Simulation summary

We ran GGA-PBE on Pt3Au in Pm-3m (remark: doubtful) and found that its energy of mixing from Pt and Au in the Fm-3m structure is 60.31 meV/atom.